Calculated properties

decomposition of adsorbed Al(CH2CHCH2)Cl2 to adsorbed AlCl2 and adsorbed CH2CHCH2 on Al/Rh-terminated RhAl(110)
functional: harmonic transition-state theory on RPBE//rev-vdW-DF2
lg(k_fwd/s⁻¹) at 200 °C: 9.1
lg(k_fwd/s⁻¹) at 300 °C: 9.7
lg(k_fwd/s⁻¹) at 400 °C: 10.2
base-10 logarithm of the per-site reverse rate constant in s⁻¹ at 300 °C and unit coverages: 5.2
log10 of the reactive sticking coefficient at 300 °C: -0.4

the reaction Ti(NH2)(HF)F2* → Ti(NH2)F2* + HF* on N/Ti-terminated TiN(100)
functional: harmonic transition-state theory on optB88-vdW//rev-vdW-DF2
remark: the same calculation in rev-vdW-DF2 missed its lab check on barriers; freeing the products takes more than this barrier; a reactant or product has no intact minimum
lg(k_fwd/s⁻¹) at 200 °C: 9.5
lg(k_fwd/s⁻¹) at 300 °C: 10.1
lg(k_fwd/s⁻¹) at 400 °C: 10.6

reaction Ir(chd)* + O* → Ir(cyclo[CH2CHCHCHCHCH])* + OH* on Ir(111), chd: 1,3-cyclohexadiene
functional: harmonic transition-state theory on r2SCAN+rVV10//rev-vdW-DF2
remark: the same calculation in rev-vdW-DF2 missed its lab check on barriers
200 °C forward rate constant per site at unit coverages, log10(k/s⁻¹): 1.4
300 °C forward rate constant per site at unit coverages, log10(k/s⁻¹): 3.4
400 °C forward rate constant per site at unit coverages, log10(k/s⁻¹): 4.8
base-10 logarithm of the per-site reverse rate constant in s⁻¹ at 300 °C and unit coverages: 4.5

reaction AlH2(Cp)* → AlH(Cp)* + H* on Al-terminated Al3Ti(110)
functional: harmonic transition-state theory on rev-vdW-DF2
remark: this method missed its lab check on barriers
lg(k_fwd/s⁻¹) at 200 °C: 8.9
lg(k_fwd/s⁻¹) at 300 °C: 9.7
lg(k_fwd/s⁻¹) at 400 °C: 10.4
base-10 logarithm of the per-site reverse rate constant in s⁻¹ at 300 °C and unit coverages: 10.4
log10 of the reactive sticking coefficient at 300 °C: 0.0

dissociation of Al(CH3)3* into Al(CH3)2* and CH3* on the Ru(0001) surface precovered with CH3 at 5.9 nm⁻², cell cross-section 1.02 nm^2
functional: harmonic transition-state theory on rev-vdW-DF2
remark: this method missed its lab check on clean surfaces' barriers; the layer rearranges into a higher form than its reference, and a lower one may exist; may be too fast, as any rise to the separated fragments isn't counted
lg(k_fwd/s⁻¹) at 200 °C: 10.6
lg(k_fwd/s⁻¹) at 300 °C: 11.1
lg(k_fwd/s⁻¹) at 400 °C: 11.5
log₁₀ of the reaction probability per gas-surface collision at 300 °C, without blocking by the layer: 0.0

surface reaction AlF* + H* = Al* + HF* on the Al/Co-terminated (110) facet of CoAl
functional: harmonic transition-state theory on optB88-vdW//rev-vdW-DF2
remark: the same calculation in rev-vdW-DF2 missed its lab check on barriers
200 °C forward rate constant per site at unit coverages, log10(k/s⁻¹): -16.1
300 °C forward rate constant per site at unit coverages, log10(k/s⁻¹): -10.9
400 °C forward rate constant per site at unit coverages, log10(k/s⁻¹): -7.2
base-10 logarithm of the per-site reverse rate constant in s⁻¹ at 300 °C and unit coverages: 12.5

HI* dissociation into H* and I* on O-precovered, Si-terminated tetragonal MoSi2(112) (14.5 O/nm²), cell cross-section 1.24 nm^2
functional: harmonic transition-state theory on rev-vdW-DF2
remark: this method missed its lab check on clean surfaces' barriers; the surface itself rearranges; the layer has a lower arrangement that the search missed; may include a further rebuilding of the surface
lg(k_fwd/s⁻¹) at 200 °C: 11.4
lg(k_fwd/s⁻¹) at 300 °C: 11.7
lg(k_fwd/s⁻¹) at 400 °C: 11.8

dissociation of MoO(NH)(OH)Cl2* into MoO(NH)Cl2* and OH* on Mo/N-terminated β-Mo2N(001)
functional: harmonic transition-state theory on rev-vdW-DF2
remark: this method missed its lab check on barriers
lg(k_fwd/s⁻¹) at 200 °C: 6.6
lg(k_fwd/s⁻¹) at 300 °C: 7.7
lg(k_fwd/s⁻¹) at 400 °C: 8.5
base-10 logarithm of the per-site reverse rate constant in s⁻¹ at 300 °C and unit coverages: 4.6

the reaction Ti(N(CH3)2)2Cl2* → Ti(N(CH3)2)Cl2* + N(CH3)2* on Al-terminated γ-TiAl(110)
functional: harmonic transition-state theory on optB88-vdW//rev-vdW-DF2
remark: the same calculation in rev-vdW-DF2 missed its lab check on barriers
lg(k_fwd/s⁻¹) at 200 °C: 6.9
lg(k_fwd/s⁻¹) at 300 °C: 8.1
lg(k_fwd/s⁻¹) at 400 °C: 8.9
base-10 logarithm of the per-site reverse rate constant in s⁻¹ at 300 °C and unit coverages: 6.6
log10 of the reactive sticking coefficient at 300 °C: 0.0

elementary step HCOOH* + * → COOH* + H* on Mo(110)
functional: harmonic transition-state theory on RPBE//rev-vdW-DF2
lg(k_fwd/s⁻¹) at 200 °C: 11.6
lg(k_fwd/s⁻¹) at 300 °C: 12.0
lg(k_fwd/s⁻¹) at 400 °C: 12.2
base-10 logarithm of the per-site reverse rate constant in s⁻¹ at 300 °C and unit coverages: 5.9
log10 of the reactive sticking coefficient at 300 °C: -0.4

NH2(a) + O(a) → NH(a) + OH(a) on Mo3Si(110) (Si-terminated)
functional: harmonic transition-state theory on optB88-vdW//rev-vdW-DF2
remark: the same calculation in rev-vdW-DF2 missed its lab check on barriers; a lower minimum lies just before the saddle
200 °C forward rate constant per site at unit coverages, log10(k/s⁻¹): 6.3
300 °C forward rate constant per site at unit coverages, log10(k/s⁻¹): 7.5
400 °C forward rate constant per site at unit coverages, log10(k/s⁻¹): 8.4

reaction CH3CHO(a) → CH3CO(a) + H(a) on δ-Ni2Si(100), Ni termination, b < a < c axis convention
functional: harmonic transition-state theory on RPBE//rev-vdW-DF2
lg(k_fwd/s⁻¹) at 200 °C: 10.1
lg(k_fwd/s⁻¹) at 300 °C: 10.5
lg(k_fwd/s⁻¹) at 400 °C: 10.8
base-10 logarithm of the per-site reverse rate constant in s⁻¹ at 300 °C and unit coverages: 9.2
log10 of the reactive sticking coefficient at 300 °C: -3.5